1. HfNb5CN5 [P3m1], at 8 GPa: DFT-PBEsol density of states within about 0.4 eV of the Fermi energy 0.395 states/eV per atom
2. tantalum niobium vanadium nitride TaNbV2N4 [Pm]: DFT-PBE density of states within about 0.4 eV of the Fermi energy 0.171 states/eV per atom